DFT results

Crystal	System	Theory	Remark	γ_surf [J m-2]
(10-10) surface of wurtzite (P63mc) ZnO	at a water chemical potential of -1.0 eV relative to the isolated molecule at 0 K, lowest termination found	r2SCAN+rVV10	this method missed its lab check	0.81